Simulation summary

r2SCAN predicts that TiNbVSi6 in P2 has an average Nb-site bond length (10 nearest neighbors) of 2.664 Å.